Calculated properties

HISS gives interstitial H near the interface of Al2O3 on In-terminated InAs(001) (4.5 Å into the amorphous Al2O3 from interface 2, the lower cation-terminated (001) face of InAs against Al2O3, bonded to 1 O at charge +1, bonded to 2 Al at charge -1) (remark: one site in one model; shallow levels aren't counted; includes a wider rearrangement of the stack) a stable charge across the gap of InAs of 1 e.

DFT (r2SCAN) predicts that an As vacancy near the interface of HfO2 on In-terminated InAs(001) (5.0 Å into the InAs from interface 1, the upper cation-terminated (001) face of InAs against HfO2, at a site bonded to 4 In) (remark: one site in one model; shallow levels aren't counted) has a stable charge across the gap of InAs of 1 e.